Simulation summary

## HfFe2Si2 (Pbcm)
DFT (r2SCAN) results
E_f: -0.54 eV atom⁻¹